Within PBEsol on HSE06 geometries, a Tc dopant on a Ga site in wurtzite GaN (P63mc) (charge +1, spin 1/2, about Cs symmetry, nucleus: Ga with 4 N at 1.93 to 1.99 Å, 3.21 Å from the atom with the most spin, mean of 2 alike) is found to have a nuclear quadrupole coupling constant (NQCC) of gallium-69 of 15.8 MHz and a spin density integrated over the atom's Voronoi cell of 0.012 electrons.